First-principles data

oxygen vacancy with 2 incorporated fluorine atoms near the interface of monoclinic HfO2(001) on amorphous SiO2, z = 2.5 Å into m-HfO2, with z = 0 at interface 1
functional: r²SCAN
remark: one site in one model; shallow levels aren't counted
favored charge state at EF = EV of monoclinic HfO2: 1 e
stable charge state for a Fermi level at the conduction band bottom of monoclinic HfO2: 0.00 e